DFT results

When Mg₃Au₂In [No. 26] is calculated with DFT-r2SCAN, the bulk modulus is 66 GPa.
When Rh₆TlSb₄ [No. 187] is calculated with DFT-r2SCAN, the bulk modulus is 152 GPa.
We ran DFT-r2SCAN on Cd3V2O8 [P21] and found that its bulk modulus is 92 GPa.
When TiTa8W2 [C2/m] is calculated with DFT-r2SCAN, the bulk modulus is 206 GPa.